Calculated properties

PET-OMat-S (machine-learned potential) run on K2LiScBr6 (I4/m) finished: heat of formation = -1.84 eV per atom
GGA-PBEsol run on Cu1 Mg4 Pd3 (R-3m) finished: heat of formation = -0.53 eV per atom
PET-OMat-S+D3(BJ) (machine-learned potential) run on Au1 Ba1 Sc1 Te3 (Cmcm) finished: heat of formation = -1.13 eV per atom
HSE run on Be1 Pb1 S4 Zn2 (P3m1) finished: heat of formation = -0.73 eV per atom
r²SCAN run on MgY3Al2 (P4/mmm) finished: heat of formation = -0.37 eV per atom
PET-MAD-S 1.6 (machine-learned potential) run on Al2 Ti2 W1 (P4/mbm) finished: heat of formation = -0.18 eV per atom
r²SCAN run on Ge1 Ir3 Pd1 Si3 (R3) finished: heat of formation = -0.42 eV per atom
r2SCAN+rVV10 run on Co1 In1 Pd2 (P4/mmm) finished: heat of formation = -0.28 eV per atom
GGA-PBEsol run on Au1 Cs2 H1 I6 (I4/mmm) finished: heat of formation = -0.87 eV per atom
OFR2 run on Au1 Bi1 Eu1 (P63/mmc) (remark: doubtful: it includes the strain energy of another functional's geometry) finished: heat of formation = -0.74 eV per atom
LAK run on Ir1 Zr3 (Pm-3n) finished: heat of formation = -0.46 eV per atom
RPA@r2SCAN run on Al2 Ga1 N4 Y1 (Cmmm) finished: heat of formation = -0.99 eV per atom
r2SCAN+D3(BJ) run on Zr4SeS5Te2 (P1) finished: heat of formation = -1.63 eV per atom
GGA-PBEsol run on Hg2MgSTe2 (I-4m2) finished: heat of formation = -0.34 eV per atom
HSE run on Sb6WO12 (R-3) finished: heat of formation = -1.47 eV per atom
MS1 run on Co2 Ge2 Nb1 (P4/mbm) (remark: doubtful: it includes the strain energy of another functional's geometry) finished: heat of formation = -0.20 eV per atom